First-principles data

| Compound | Symmetry | System | Functional | Remark | Result |
|---|---|---|---|---|---|
| Cu2CdGeTe4 | I-42m | - | evGW0@r2SCAN | - | theoretical E_LUMO − E_HOMO 0.286 eV |
| Si5Ge7N16 | P1 | neutral N vacancy (site 14 of 16), 28-atom cell | LDA | - | theoretical E_LUMO − E_HOMO 0.000 eV |
| A15 V3As | No. 223 | substitutional W on the vanadium site, 1 in every 24 substituted | PBEsol | - | theoretical E_LUMO − E_HOMO 0.000 eV |
| In2SnTe | No. 122 | - | r2SCAN | - | theoretical E_LUMO − E_HOMO 0.034 eV |
| ordered In0.6Al0.4Sb | No. 8 | neutral Sb vacancy (site 2 of 5), 30-atom host supercell | HSE06 | - | theoretical E_LUMO − E_HOMO 0.000 eV |
| B20 CoSi | - | substitutional Hf on the Co site, doped with 25% hafnium | r2SCAN | - | theoretical E_LUMO − E_HOMO 0.000 eV |
| MnFe2Al | I4/mmm | Sn substituting for Mn, 1 in 8 | r2SCAN | doubtful: the moment doesn't fit the electron count, so bands are partly filled on this k-mesh | theoretical E_LUMO − E_HOMO 0.000 eV |
| Bi5SbSe2Te7 | No. 1 | substitutional Br on the Se site (next to 6 Bi), 1 in every 4 substituted | HSE06+D3(BJ) | - | theoretical E_LUMO − E_HOMO 0.000 eV |
| CdHg3SeTe3 | No. 160 | substitutional Bi on the Te site, 1 in every 12 substituted | HSE06 | doubtful | theoretical E_LUMO − E_HOMO 0.000 eV |
| Cu2O | No. 224 | substitutional Ru on the Cu site, 1 in every 16 substituted | r2SCAN | - | theoretical E_LUMO − E_HOMO 0.060 eV |
| InGa6As7 | No. 8 | - | PBEsol | - | theoretical E_LUMO − E_HOMO 0.000 eV |
| CuCd2GaTe4 | No. 121 | neutral Ga antisite on the Cu site, 32-atom host supercell | PBEsol | - | theoretical E_LUMO − E_HOMO 0.000 eV |
| Sb3Te2S | No. 164 | neutral Sb vacancy (site 2 of 3), 48-atom host supercell | HSE06+D3(BJ) | - | theoretical E_LUMO − E_HOMO 0.000 eV |
| Ca9Sn3O2 | No. 164 | substitutional Sr on the Ca site (14-fold site), 1 in every 18 substituted | PBEsol | - | theoretical E_LUMO − E_HOMO 0.028 eV |
| chalcopyrite CuBSe2 | No. 122 | substitutional Pd on the Cu site, doped with 10% palladium | HSE06 | - | theoretical E_LUMO − E_HOMO 1.027 eV; net μ_spin per cell 1 μ_B; maximum atom-resolved spin moment 0.528 μ_B |
| InRhF6 | No. 148 | substitutional Co on the Rh site, 1 in every 4 substituted | B1WC | - | theoretical E_LUMO − E_HOMO 0.967 eV; net μ_spin per cell 4 μ_B; maximum atom-resolved spin moment 3.255 μ_B |
| Ac2ZnMnO6 | No. 12 | neutral F in an interstitial position, 30-atom host supercell | HSE06 | - | theoretical E_LUMO − E_HOMO 1.962 eV; net μ_spin per cell 8 μ_B; maximum atom-resolved spin moment 2.727 μ_B |
| Li3VF6 | No. 15 | neutral F vacancy (site 1 of 9), 60-atom host supercell | HISS | - | theoretical E_LUMO − E_HOMO 0.968 eV; net μ_spin per cell 13 μ_B; maximum atom-resolved spin moment 2.317 μ_B |
| Cd5HgSe4Te2 | No. 8 | substitutional As on the Te site (next to 3 Cd and 1 Hg), 1 in every 6 substituted | PBEsol | - | theoretical E_LUMO − E_HOMO 0.000 eV |
| CsGaBiH | No. 156 | neutral Ga vacancy, 36-atom host supercell | PBEsol | - | theoretical E_LUMO − E_HOMO 0.000 eV |
| CaPb2O2Cl2 | - | substitutional In on the Pb site in a sheet, 1 in every 10 substituted | LDA | - | theoretical E_LUMO − E_HOMO 0.590 eV |
| La6P3As2Bi | No. 12 | neutral P antisite on the As site, 36-atom host supercell | HSE06 | - | theoretical E_LUMO − E_HOMO 0.000 eV |
| Ga3B3NAs5 | No. 3 | substitutional Sn on the As site (site 1 of 3), 1 in every 10 substituted | HSE06 | - | theoretical E_LUMO − E_HOMO 0.000 eV |
| NaSc2BiO6 | No. 146 | - | HSE06 | - | theoretical E_LUMO − E_HOMO 3.286 eV |
| In6AlAs4Sb3 | Cm | Sn substituting for In (site 3 of 6), 1 in 18 | HSE06 | - | theoretical E_LUMO − E_HOMO 0.000 eV |
| Zr3S2Se4 | No. 156 | substitutional P on the S site (site 2 of 2), doped with 25% phosphorus | BEEF-vdW | - | theoretical E_LUMO − E_HOMO 0.000 eV |
| ordered WS0.5Se1.5 | No. 156 | substitutional Sb on the W site (site 4 of 4), 1 in every 12 substituted | HSE06 | - | theoretical E_LUMO − E_HOMO 0.000 eV |
| UCu2P2O10 | No. 12 | - | HSE06 | - | theoretical E_LUMO − E_HOMO 3.823 eV; maximum atom-resolved spin moment 0.778 μ_B |
| In2GaPAs2 | No. 6 | substitutional Sn on the As site (site 4 of 4), 1 in every 8 substituted | HSE06 | - | theoretical E_LUMO − E_HOMO 0.000 eV |
| InGa5Al2P8 | No. 6 | neutral In antisite on the P site (site 6 of 8), 32-atom host supercell | HSE06 | - | theoretical E_LUMO − E_HOMO 0.000 eV |
| CdHg6SeTe6 | No. 44 | - | LDA | - | theoretical E_LUMO − E_HOMO 0.000 eV |
| Bi2Si3O9 | No. 176 | substitutional Rh on the Bi site, 1 in every 4 substituted | AM05 | - | theoretical E_LUMO − E_HOMO 1.406 eV |